At the rev-vdW-DF2 level, the band of the O-H stretch of weakly hydrogen-bonded OH bonded to Si (the higher in wavenumber of 2 such; 3 modes per cell) at the reacting site before the step O-H* + HfBr4 → O-HfBr3* + HBr on (101) surface of α-cristobalite SiO2 with 4.9 Q³ silanols/nm² (1.6 nm² surface cell) (remark: not checked against measurements) shows an IR intensity per cell from the dynamic dipole normal to the surface of 8.3 km/mol.